Simulation summary

Calculations on the gas-phase ion-pair dissociation e⁻ + WH2F → WHF⁺ + H⁻ + e⁻ with r2SCAN-D4//ωB97X-D3(BJ) (remark: not checked against measurements) yield a thermochemical threshold energy at 0 K of 10.67 eV. Calculations on a regular Si-Si bond near the interface of SiO2 on Si(001) under 1.5% biaxial compression (d = 1.5 Å into Si from interface 1, site coordinated by 1 O and 3 Si atoms) with TASK (remark: one site in one model; shallow levels aren't counted; a lower state of another sort isn't counted) yield a stable charge across the gap of Si of 0.00 e. Calculations on adsorbed SiF + adsorbed H → adsorbed HF + adsorbed Si over Ir(211) with RPBE//rev-vdW-DF2 yield an activation barrier from the separately adsorbed reactants of 2.10 eV. Calculations on an O atom (of a hydroxyl; neighbours Ga at 1.92 Å (which has 4 O), Zn at 2.04 Å (4 O), In at 2.47 Å (6 O); H at 1.002 Å; 1.0 Å from the defect) at interstitial H (charge +1; as a hydroxyl; nearest metals Zn at 2.2 Å, Ga at 2.4 Å, In at 2.5 Å, In at 2.8 Å and In at 2.9 Å) in a-In–Ga–Zn–O with cation ratio In:Ga:Zn = 5:1:3 (broadening of 1 eV, energy axis shifted so the ZnO peak matches experiment) with r2SCAN with a full core hole (remark: such values missed their lab check; a learned potential made the glass) yield an onset of the O K-edge absorption (where the cross-section reaches 0.25 Mb) of 533.89 eV, a centroid of the O K-edge absorption (over 528 to 548 eV) of 539.52 eV and a peak energy of the O K-edge absorption (the only peak) of 537.8 eV. With RPBE//rev-vdW-DF2, we obtain for C5H5 adsorbed on Ru(0001) (slab cell with a surface area of 1.02 nm²) (remark: not checked against measurements) a mean formation energy per adsorbate (1.0 per nm², against CH4(g) and H2(g)) of 5.51 eV, a mean formation energy per adsorbate (2.0 per nm², against CH4(g) and H2(g)) of 5.69 eV, a mean formation energy per adsorbate (2.9 per nm², against CH4(g) and H2(g)) of 5.93 eV and a mean formation energy per adsorbate (3.9 per nm², against CH4(g) and H2(g)) of 6.40 eV. With ωB97M-V//PBE0-D3(BJ), we obtain for the gas-phase reaction Zr(NEtMe)4 → ZrH(NEtMe)3 + MeN=CHMe (remark: not checked against measurements; the saddle lies below the separated products) an activation enthalpy at 298 K (one step) of 151.3 kJ/mol, a Gibbs energy of activation at 298 K and 1 bar (one step) of 156 kJ/mol, a Gibbs energy of activation at 500 K and 1 bar (one step) of 158 kJ/mol and a Gibbs energy of activation at 700 K and 1 bar (one step) of 160 kJ/mol. Calculations on a vacuum-separated HfO2 (010) slab containing 6 cation layers and constructed from the monoclinic structure (space group P21/c) (surface oxygen replaced by chlorine (2 Cl per O), 1 O exchanged per side per 26 Å²) with HSE06 on r2SCAN+rVV10 geometries (remark: this method missed its lab check; the k-mesh can miss a band edge) yield an ionisation energy (from the bulk band edge, mean of both faces) of 9.32 eV. With DFT-r2SCAN, we obtain for 6H-AlCaSi a lattice constant a of 4.191 Å and a lattice constant c of 26.330 Å. With HSE06 on r2SCAN+rVV10 geometries, we obtain for Hf0.5Zr0.5O2 + 12.5 at.% In + 12.5 at.% Nb (cation basis), orthorhombic Pbca, antipolar (cell and ions relaxed to zero stress, single Hf12Zr12In4Nb4O64 SQS cell) (remark: not checked against measurements) a computed band gap (counting any defect levels) of 4.54 eV. With PBE0-D3(BJ)//ωB97X-D3(BJ), we obtain for the gas-phase dissociative ionization e⁻ + ZnMe(nPr) → ZnMe + nPr⁺ (rearranged) + 2 e⁻ (remark: not checked against measurements) a thermochemical threshold energy at 0 K of 9.98 eV. Calculations on substitutional N on the O site in amorphous In-Zn-O (In:Zn = 2:1) (at the oxygen position bound to indium at 2.09, 2.22 and 2.25 Å and to zinc at 2.47 Å before defect formation) with DFT-HSE06 (remark: a learned potential made the glass; not checked against measurements, and a related check on crystals missed; a single hole may be bound too weakly; one site in one model; includes a lasting rearrangement of the glass) yield an effective correlation energy U of -2.03 eV. Calculations on the gas-phase reaction Ge(NMe2)2(OH)2 → Ge(NMe2)(OH)2 + NMe2 with ωB97M-V//PBE0-D3(BJ) (remark: not checked against measurements) yield a bond dissociation enthalpy at 298 K of 304.4 kJ/mol, a Gibbs energy of reaction at 298 K and 1 bar of 246 kJ/mol, a Gibbs energy of reaction at 500 K and 1 bar of 205 kJ/mol and a Gibbs energy of reaction at 700 K and 1 bar of 164 kJ/mol. With a mean-field microkinetic model on rev-vdW-DF2 (worse than guessing on published processes), we obtain for thermal ALD of Ni2Si on Ni-terminated δ-Ni2Si(100) (axes b < a < c) from Ni(dmap)2, then SiCl4, then H2 (doses: 10 Pa for 2 s then 100 Pa for 10 s then 100 Pa for 10 s, with 5 s purges, dmap: 1-dimethylamino-2-propoxide) (remark: this model missed its lab check; growth from the precursor alone may be false; the model has no sink for the precursor's carbon, so any that stays limits growth; self-limited growth, off the film's composition; not yet steady) a net Ni growth per cycle (100 °C) of 0.16 atoms/nm² and a net Si growth per cycle (100 °C) of 0.031 atoms/nm². With RPBE//r2SCAN+rVV10, we obtain for the etch step *ReBr2 + *Br → ReBr3(g) (the Re is an adatom, and takes Br from the terrace) on Re(0001) + 3.8 Br nm⁻² (terrace) (1.05 nm² slab cell) (remark: not checked against measurements; other bonds change too; the open-shell product is less sure) an overall barrier (largest rise from any state to a later one, desorption included) of 4.26 eV. Calculations on Cd on a lattice site (CdGe) in Ge-I with r2SCAN with HSE06 band edges (remark: an unsure finite-size correction; spin-orbit coupling matters here, and is left out; a charge may not be stable; this method missed its lab check) yield a transition level above valence band (0/-1) of 0.19 eV, a transition level below conduction band (0/-1) of 0.57 eV, a transition level above valence band (-1/-2) of 0.39 eV and a transition level below conduction band (-1/-2) of 0.37 eV. Experimentally, Ge (Fd-3m) has a defect level above the valence band of 0.05 eV (for Cd, acceptor, impurity ionisation energy), a defect level above the valence band of 0.16 eV (for Cd, acceptor), a defect level above the valence band of 0.06 eV (for Cd, double acceptor, first ionization level) and a defect level above the valence band of 0.06 eV (for Cd, double acceptor, first ionisation level). With r2SCAN ΔSCF on r2SCAN+rVV10 geometries, we obtain for a Cl atom (bonded to Al, and to Ni of the surface) of intact adsorbed AlCl3 on bare NiSi (010) substrate (Pnma axes, b < a, c) (adsorbate coverage of 0.89 per nm²) (remark: its lab check passed, but had no case like this; the thin slab distorts; the surface is metastable, as it has a lower form) a core-level Cl 2p3/2 binding energy (from the Fermi level, calibrated to one measured line) of 198.99 eV. With transition-state theory on optB88-vdW//r2SCAN+rVV10, we obtain for the reaction N-H* + MoCl5 → N-MoCl4* + HCl on TiN(111) with NH adsorbed at full coverage in the would-be N positions of the next layer (0.93 nm² slab cell, gas phase at 10 Pa) (remark: r2SCAN+rVV10 missed its lab check on sticking probabilities; a lower path may exist) a log10 of the reverse rate constant in s⁻¹ (250 °C) of 11.3 and a log10 of the reaction probability per collision (250 °C) of -0.2. With transition-state theory on rev-vdW-DF2//r2SCAN+rVV10 (no better than guessing on published processes), we obtain for the initial uptake of RuO4 after the inhibitor acetylacetone (enol) (100 Pa; a full layer wherever it stays) on bare TiN(100) versus amorphous SiO2 with 4.1 OH per nm² (precursor pressure of 10 Pa) (remark: this method missed its lab check on sticking probabilities; first steps on ideal surfaces, not a film's selectivity; one patch of a glass that a learned potential made; the limits are for a further step that takes 1 s or no time; the slab has a lower form; this approach missed its lab check on selectivity; uptake on TiN(100) is rough) a lower limit of log10 of the uptake rate on TiN(100) over that on SiO2 (150 °C) of 10.3, a lower limit of log10 of the uptake rate on TiN(100) over that on SiO2 (250 °C) of 8.5, a lower limit of log10 of the uptake rate on TiN(100) over that on SiO2 (350 °C) of 7.2, a upper limit of log10 of the uptake rate on TiN(100) over that on SiO2 (150 °C) of 24.7, a upper limit of log10 of the uptake rate on TiN(100) over that on SiO2 (250 °C) of 23.1 and a upper limit of log10 of the uptake rate on TiN(100) over that on SiO2 (350 °C) of 19.5. With DFT-PBEsol, we obtain for atomic Cl_ads on the (110) face of Mo in No. 229 (surface: vicinal (5 4 -1), unreconstructed, step direction: [1-11], terrace width: 11.5 Å, coverage: 1 Cl per 8.1 Å of step, site: terrace center, Mo neighbors: 3 (terrace)) (remark: converged only to about 0.04 eV) a change in the work function from the clean surface's of -0.08 eV. Calculations on the intermediate in the aqueous cleavage of the Si-H bond of SiH(SiH3)2-H (a cluster model of silicon) by HF with acetic acid (3 further explicit waters, etchant at 1 mol/L, its parts already together, associative path; at this point: adduct) with ωB97M-V/SMD//B3LYP-D4 yield a Si-H Wiberg bond order (bond to the leaving group) of 0.71, an intrinsic atomic orbital charge on the central Si of 0.43 e, an intrinsic atomic orbital charge on the leaving H of -0.29 e and a Si-F Wiberg bond order (new bond) of 0.27. Calculations on low-k OSG hydrolysis in water with H2SO4 assisting (cluster Si(CH3)3-OSiH3, Si-O bond broken) (associative mechanism, 3 additional explicit waters, preformed etchant complex at 1 mol/L) with r2SCAN-D4/SMD//B3LYP-D4 (remark: this method missed its lab check) yield a Gibbs energy barrier at 25 °C (largest rise from the reactants or any minimum reached first) of 95.7 kJ/mol and a log10 of the Eyring rate per bond in s⁻¹ (25 °C, 1 mol/L of preassociated etchant) of -4.0. Calculations on a Zn atom (bonded to 3 O and 1 H; to 3 O without the defect; 1.69 Å from the defect) at interstitial H (charge -1; as H on metal; nearest metals Zn at 1.6 Å, Zn at 1.7 Å, Zn at 2.4 Å, Zn at 2.8 Å and Ga at 3.5 Å) in amorphous ternary oxide containing gallium and zinc in a mole ratio of 2 to 1 with HSE06 on r2SCAN geometries (remark: such values missed their lab check; a learned potential made the glass; usually not the lowest form at this charge; includes a lasting rearrangement of the glass) yield a quadrupole coupling C_Q of ⁶⁷Zn of 19.1 MHz. Calculations on an Hf2=O• dangling bond near the a-HfO2/1L WSe2 interface (1.6 Å into the a-HfO2 from interface 1) with HSE06+D3(BJ) (remark: one site in one model) yield a net spin moment (charge state -1) of 0.00 μB, a length of the O atom's shortest bond, to Hf (charge state -1) of 1.975 Å and an intrinsic atomic orbital (IAO) charge of the O atom (charge state -1) of -0.76 e. Calculations on gaseous WCl5(NCMe) (name: (acetonitrile)pentachlorotungsten) with ωB97M-V//ωB97X-D3(BJ) (remark: not checked against measurements; far from the other functionals) yield a vertical ionization energy of 8.23 eV and an adiabatic ionization energy of 8.03 eV. With ωB97M(2)//PBE0-D3(BJ), we obtain for the gas-phase reaction Al(mmp)3 → Al(mmp)2 + mmp (mmp: 1-methoxy-2-methyl-2-propoxo) (remark: not checked against measurements) a bond dissociation enthalpy at 298 K of 523.1 kJ/mol. Calculations on the reaction H2 → H* + H* on clean W(110) surface (1.13 nm² slab cell, gas phase at 10 Pa) with transition-state theory on optB88-vdW//r2SCAN+rVV10 (remark: r2SCAN+rVV10 missed its lab check on barriers; the adsorbed molecule has a nearly broken bond) yield a log10 of the rate constant of the reaction from the adsorbed state in s⁻¹ (250 °C) of 12.9. With scalar-relativistic LDA, we obtain for the Ne + Sn system (two neutral atoms in free space) (state: lowest found, energy reference: free atoms) (remark: not checked against measurements) an interaction energy (1.8 Å apart) of 2.156 eV, an interaction energy (2 Å apart) of 0.826 eV, an interaction energy (2.2 Å apart) of 0.260 eV, an interaction energy (2.4 Å apart) of 0.028 eV, an interaction energy (2.6 Å apart) of -0.056 eV and an interaction energy (2.8 Å apart) of -0.075 eV. With RPBE on rescaled r2SCAN geometries, we obtain for a free-standing 0.59 nm thick (001) film of NbAs in I41md (4 atomic layers, unlike faces with the top one Nb-terminated, 300 K, current along the less conductive in-plane <100> axis) (remark: not checked against measurements) a ballistic conductance per width (Fermi level shifted by -0.2 eV) of 4.68 G₀/nm, a ballistic conductance per width (Fermi level shifted by -0.1 eV) of 3.55 G₀/nm, a ballistic conductance per width (Fermi level shifted by +0.1 eV) of 2.65 G₀/nm and a ballistic conductance per width (Fermi level shifted by +0.2 eV) of 3.30 G₀/nm. With DFT-PBEsol, we obtain for intermetallic Pd3In in No. 221 (remark: not checked against measurements) an electron-phonon coupling constant λ of 0.251, a transport electron-phonon coupling constant λ_tr of 0.256 and a logarithmic average phonon energy ω_log of 10.8 meV. Calculations on the gas-phase oxidative addition Ru(C2H5)Cp(CO) + CH4 → RuH(C2H5)(CH3)Cp(CO) with PBE0-D3(BJ)//ωB97X-D3(BJ) (remark: the same calculation in ωB97M-V missed its lab check on activation energies; a lower saddle may exist) yield a transition-state enthalpy at 298 K (relative to the separated reactants, singlet path, step 1 of 2) of 58.1 kJ/mol. With CCSD(T)//ωB97X-D3(BJ), we obtain for the gas-phase reaction e + SiH2(SH) → SH⁺ + SiH2 + 2e (remark: not checked against measurements) a thermochemical threshold energy at 0 K of 13.14 eV. Calculations on Ge-H bond scission by HCl in GeH(GeH3)2-H (a Ge model cluster) in water (direct reaction with 1 M pre-associated etchant without forming an adduct, 3 extra explicit solvent waters) with r2SCAN-D4/SMD//B3LYP-D4 (remark: this method missed its lab check; the change with temperature is unreliable; ωB97M-V's barriers for Ge and SiGe are far above those from measured etch rates) yield a log10 of the Eyring rate per bond in s⁻¹ (80 °C, 1 mol/L of preassociated etchant) of -4.4.